Q: What does CAM-B3LYP give for the Ca_Rb defect in Cs1 O4 Os1 Rb1 (space group I-4) (1 out of 4)?
A: The computed largest spacing between adjacent energy levels near the Fermi level is 3.272 eV, the computed energy of the lowest unoccupied state relative to the highest occupied state is 1.607 eV, the net spin magnetization integrated over the cell is 1 μ_B and the largest atomic spin magnetic moment is 0.121 μ_B.

Q: What does HSE12 give for Ge substituting for Te in Sb2Se2Te (space group R3m) (1 in 7)?
A: The computed largest spacing between adjacent energy levels near the Fermi level is 0.291 eV and the computed energy of the lowest unoccupied state relative to the highest occupied state is 0.196 eV.